Computed values

| Compound | Symmetry | System | Theory | Remark | Smallest-magnitude principal value of the ¹¹B hyperfine tensor [MHz] | Principal ¹¹B hyperfine coupling constant with the second-largest absolute value [MHz] | Boron-11 HFC principal value (largest in magnitude) [MHz] | Core-polarization contribution to the ¹¹B isotropic hyperfine coupling constant [MHz] |
|---|---|---|---|---|---|---|---|---|
| h-BN | P63/mmc, no. 194 | (C_{B} + Mg_{B}) complex, at the measured lattice, charge -1, spin 1/2, about C1 symmetry, nucleus: B with 3 N at 1.40 to 1.49 Å, 2.46 Å from the atom with the most spin | HSE06 | this charge is never the stable one; in a test radical the isotropic part was over 25% off the all-electron value | -0.77 | 1.11 | 22.9 | -11.6 |